First-principles data

compound	space group	method	result
Bi$_3$Li$_2$NaS$_6$	C2/m, #12	GGA-PBE	shear modulus (Hill average) 22.33 GPa; Young's modulus (Hill average) 56.62 GPa; highest zone-centre vibration of the computed cell 252.3 cm⁻¹; Poisson's ratio (Hill average) 0.268; longitudinal speed of sound in a polycrystal 3.675 km/s; transverse speed of sound in a polycrystal 2.070 km/s
HfN$_2$Ti$_3$	Amm2, #38	LAK	density of states within about 0.4 eV of the Fermi level 0.439 states/eV per atom